Simulation summary

[r2SCAN+rVV10] wurtzite Zn0.67Mg0.33O:Ga with 12.5% cation-site substitution and 6.25% of cation sites vacant for charge compensation, zero stress, one Zn23Mg16Ga6O48 special quasirandom structure (SQS), single-domain (remark: not checked against measurements): elastic constant C11 = 188 GPa, elastic constant C12 = 109 GPa, elastic constant C13 = 96 GPa, elastic constant C33 = 135 GPa, elastic constant C44 = 41 GPa
[HSE06+rVV10 on r2SCAN+rVV10 geometries] single palladium atom on free-standing graphene with a V2(555-777) defect (remark: not checked against measurements): permeation barrier across the sheet, referenced to the landing site = 5.17 eV
[LAK on r2SCAN geometries] amorphous In-Ga-Zn oxide (In:Ga:Zn = 1:3:2), Ga atom (bonded to 4 O; 3.50 Å from the defect) at an O vacancy holding one H (charge +1; as H on metal; the missing O was bonded to 1 In, 1 Ga and 2 Zn; nearest metals Ga at 1.7 Å, Zn at 2.1 Å, Zn at 2.3 Å, In at 2.8 Å and Ga at 3.5 Å) (remark: such values missed their lab check; a learned potential made the glass; the sign means little, as η is near 1): nuclear quadrupole coupling constant C_Q of ⁷¹Ga = 13.6 MHz
[scalar-relativistic Hartree-Fock] neutral O atom interacting with a neutral Os atom in vacuum, lowest electronic state obtained, classical binary collision, repulsive part of the potential only, energy in the centre-of-mass frame (remark: not checked against measurements): momentum-transfer cross section at 100 eV = 2.74 Å², momentum-transfer cross section at 300 eV = 1.74 Å², momentum-transfer cross section at 1000 eV = 0.933 Å², momentum-transfer cross section at 3000 eV = 0.455 Å²
[r2SCAN meta-GGA] amorphous InGaZnO4 generated with a cooling rate of 270 K/ps, O atom (bonded to 2 In and 1 Ga; to 2 In, 1 Ga and 1 Zn without the defect; 3.06 Å from the defect) at an O vacancy (charge +2; the missing O was bonded to 1 In, 1 Ga and 1 Zn; nearest metals In at 2.6 Å, Zn at 2.7 Å, Zn at 2.8 Å, Ga at 2.9 Å and In at 3.1 Å) (remark: such values missed their lab check; a learned potential made the glass; includes a lasting rearrangement of the glass): nuclear quadrupole coupling constant C_Q of ¹⁷O = 4.83 MHz, quadrupolar asymmetry parameter ηQ = 0.12
[r2SCAN with semicore states] amorphous phase of In-Ga-Zn-O with 3:1:1 cation stoichiometry, Ga atom (bonded to 5 O at 1.85 to 2.16 Å), defect-free, melt-quenched sample 2 (remark: such values missed their lab check; a learned potential made the glass): nuclear quadrupole coupling constant C_Q of ⁷¹Ga = -17.7 MHz
[transition-state theory on optB88-vdW//r2SCAN+rVV10] OH-terminated amorphous Al2O3 (7.2 OH nm⁻²), reaction [C4H4N]* + MoO2Cl2 → Cl* + [C4H4N]MoO2Cl at a full inhibitor layer of pyrrole (bound by pyrrole + OH* → C4H4N* + H2O; 2.7 per nm²), 1.11 nm² surface unit cell, gas-phase pressure of 10 Pa (remark: not checked against measurements; one patch of a glass that a learned potential made; the slab has a lower form; with estimated vibrations): log10 of the net rate per site in s⁻¹ at 250 °C, for this reaction in the absence of competing ones = -3.4, log10 of the net rate per site in s⁻¹ at 400 °C, for this reaction in the absence of competing ones = -2.9, log10 of the net rate per site in s⁻¹ at 550 °C, for this reaction in the absence of competing ones = -2.6
[r2SCAN meta-GGA] Ru (No. 225), Mo replacing Ru at the coherent twin interface with (111) twin plane (remark: not checked against measurements; the reference site may not be converged): segregation energy at the site closest to the fault plane (negative = bound) = -0.067 eV
[ωB97M-V without VV10//ωB97X-D3(BJ)] gaseous Mo(CO)2(PH3), name: dicarbonyl(phosphine)molybdenum: total dipole moment = 5.85 D
[transition-state theory on HSE06-D3(BJ)//r2SCAN+rVV10] OH-terminated amorphous Ta2O5 (4.7 OH nm⁻²), reaction O-H* + Ru(C6H6)(chd) → O-Ru(C6H6)(chd·H)* (Ru(C6H6)(chd) = (benzene)(1,3-cyclohexadiene)ruthenium), 1.27 nm² surface unit cell, gas-phase pressure of 10 Pa (remark: r2SCAN+rVV10 missed its lab check on sticking probabilities; a lower path may exist; one patch of a glass that a learned potential made; the path runs on past a lower product; the product can fall back, so it assumes a further step that takes 1 s; the slab has a lower form): log10 of the net rate per site in s⁻¹ at 150 °C, for this reaction in the absence of competing ones = -8.2, log10 of the net rate per site in s⁻¹ at 250 °C, for this reaction in the absence of competing ones = -7.6, log10 of the net rate per site in s⁻¹ at 350 °C, for this reaction in the absence of competing ones = -8.8, log10 of the net rate per site in s⁻¹ at 450 °C, for this reaction in the absence of competing ones = -9.6
[rev-vdW-DF2] one Bi atom on free-standing monolayer 1H-TaS2 with one Ta vacancy, where it lands, in a periodic sheet of 47 atoms: work function on the adatom side of the sheet = 5.47 eV
[RPBE//rev-vdW-DF2] atomic H adsorbed on Si-terminated tetragonal MoSi2(112) precovered with 9.7 H per nm², 1.24 nm² cell (remark: the same calculation in rev-vdW-DF2 missed its lab check on clean surfaces; the surface itself rearranges): formation energy referenced to gas-phase H2 = 0.16 eV, change in adsorption energy relative to the clean surface (positive = weaker binding) = 0.63 eV
[ωB97M-V//ωB97X-D3(BJ)] gaseous OsH2, name: osmium dihydride (remark: the singlet is spin-contaminated, so the true gap is probably about twice this): singlet–triplet electronic energy gap (ES − ET) = 0.34 eV
[RPBE + Boltzmann transport with electron-phonon scattering] NiAs-type ScTe (remark: the same calculation in r2SCAN missed its lab check; without dispersion, so weakly bound layers or chains may lie too far apart): ρa(295 K), phonon-limited = 72.5 μΩ cm, c-axis phonon-limited resistivity at 295 K = 36.7 μΩ cm, phonon-limited electrical resistivity at 295 K from the direction-averaged conductivity = 54.7 μΩ cm, phonon-limited electron mean free path at 295 K, calculated as ρλ divided by the phonon-limited resistivity = 3.60 nm
[RPBE//rev-vdW-DF2] reaction Al(CH3)2Cl* → Al(CH3)2* + Cl* on Al-terminated θ-CuAl2(001) precovered with 2.2 acac per nm², 1.83 nm² cell, acac: acetylacetonate (remark: the surface itself rearranges; the layer has a lower arrangement that the search missed; the saddle has no imaginary mode on a rigid slab; the reactant is unbound in this method, so this means little): energy barrier for the surface reaction from the adsorbed initial state = 0.98 eV
[DFT (PBEsol)] stack of monoclinic HfO2(001) between Ti3AlC(001) electrodes, heterointerface 1 (remark: one small model of the interface; the same calculation in HSE06 failed its lab check): SBH for electrons at the metal/oxide contact = 0.41 eV